## InAg2Y3 [P4/mmm]
r²SCAN results
ρ(300 K): 39.0 μΩ cm

## Ga3PdSr [I4mm]
r²SCAN results
ρ(300 K): 16.8 μΩ cm

## Ti3TaZn2 [P-3m1], on the lattice of Ti3TaSn2
r²SCAN results
remark: doubtful
ρ(300 K): 227.1 μΩ cm

## YPtNi [Imma]
PBEsol results
ρ(300 K): 24.1 μΩ cm

## Hf2V2N3 [I4/mmm]
PBEsol results
ρ(300 K): 32.9 μΩ cm

## Ga2ZnTa [P4/mmm]
r²SCAN results
ρ(300 K): 22.1 μΩ cm

## ZnAsTe [Pmn2_1]
PBEsol results
ρ(300 K): 39.8 μΩ cm

## PtIr3 [P4/mmm]
r²SCAN results
ρ(300 K): 8.2 μΩ cm